Sr3Mo2Se7 (space group I4/mmm) was studied in DFT-LDA, where its density of electronic states g(E) within roughly 0.4 eV on either side of the Fermi level equals 0.773 states/eV per atom, its spin polarization around the Fermi energy equals 17.47 % and its maximum site-projected spin moment equals 0.698 μ_B.
Ba5YC6 (space group C2/m) (-1.5% uniaxial strain along [010]) was studied in DFT (PBEsol), where its density of electronic states g(E) within roughly 0.4 eV on either side of the Fermi level equals 1.151 states/eV per atom, its E(ε) − E(0) equals 0.522 meV per atom and its axial stress under uniaxial loading (tensile positive) equals -0.405 GPa.
Co2Ni5Rh4 (space group No. 2) was studied in DFT-LDA, where its density of electronic states g(E) within roughly 0.4 eV on either side of the Fermi level equals 1.556 states/eV per atom, its spin polarization around the Fermi energy equals -17.82 % and its maximum site-projected spin moment equals 1.591 μ_B.
Within r2SCAN meta-GGA, C3S2Ti6 (space group No. 12) is found to have a density of electronic states g(E) within roughly 0.4 eV on either side of the Fermi level of 0.494 states/eV per atom.